Simulation summary

| compound | symmetry | case | functional | remark | result |
|---|---|---|---|---|---|
| Pd5B2 | C2/c | r2SCAN structure, axes b < c < a | LAK + Boltzmann transport with a constant relaxation time | the same calculation in r2SCAN missed its lab check on Hall coefficients for a constant mean free path; a component's sign depends on the scattering that is assumed | ordinary weak-field Hall coefficient at 295 K (negative if electron-like) (averaged over directions) 1.56 ×10⁻¹⁰ m³/C |
| H⁺ bonded to N at the 180° (10-10) domain wall in wurtzite AlN | - | the zigzag inversion boundary IDB*, charge +1, one defect per 93 Å² of wall, wall moving held flat | HSE06 on r²SCAN+rVV10 geometries | not checked against measurements | barrier for the same area of wall without the defect 3.071 eV |
| amorphous SiO2 with 4.1 OH per 100 Å² of surface | - | reaction [C6H14Si]H* + RuO4 → [C6H14Si]ORuO2(OH)* at a full inhibitor layer of butyl(dimethylamino)dimethylsilane (bound by SiMe2(nBu)(NMe2) + H* → SiC6H15* + C2H7N; 2.1 per nm²), 1.45 nm² cell, gas at 10 Pa | transition-state theory on r²SCAN+rVV10 | not checked against measurements; one patch of a glass that a learned potential made; the product can fall back, so it assumes a further step that takes 1 s; the slab has a lower form; with estimated vibrations | log10 of the net rate per site in s⁻¹, ignoring competing reactions (150 °C) -4.1; log10 of the net rate per site in s⁻¹, ignoring competing reactions (250 °C) -3.1; log10 of the net rate per site in s⁻¹, ignoring competing reactions (350 °C) -3.1 |
| the reaction Al(CH3CH(CH2)CH3)(Cp)* → Al(CH3CH(CH2)CH3)* + (Cp)* on Al-terminated γ-TiAl(110) | - | - | harmonic transition-state theory on optB88-vdW//rev-vdW-DF2 | the same calculation in rev-vdW-DF2 missed its lab check on barriers; no saddle, as the path falls straight to the products | log10 of the forward rate constant in s⁻¹ (200 °C) 11.3; log10 of the forward rate constant in s⁻¹ (300 °C) 11.5; log10 of the forward rate constant in s⁻¹ (400 °C) 11.6; log10 of the backward rate constant in s⁻¹ (300 °C, per site at unit coverages) 8.6 |